First-principles data

compound	symmetry	case	functional	remark	result
WTe2	P6_3mc, hexagonal	on the lattice of PtTe2	hybrid DFT (HSE06)	doubtful: the average over energy may be far from the value at the Fermi level itself, and can even change the other way	electronic density of states near the Fermi level (within about 0.2 eV) 0.285 states/eV per atom
CuNiO2	I4122	+3% biaxial strain in the (100) plane	DFT (PBEsol)	-	electronic density of states near the Fermi level (within about 0.2 eV) 0.680 states/eV per atom; energy difference ΔE with respect to the unstrained lattice 11.30 meV/atom; avg. in-plane stress (+ = tension) 5.967 GPa
Hf3FeIr2	P4/mmm, tetragonal	-2.4% biaxial strain in the (001) plane	DFT (LDA)	doubtful	electronic density of states near the Fermi level (within about 0.2 eV) 0.841 states/eV per atom
PdIn	Pm-3m, cubic	-	mTASK	-	electronic density of states near the Fermi level (within about 0.2 eV) 0.295 states/eV per atom; mean Fermi velocity ⟨vF⟩ 11.81 10⁵ m/s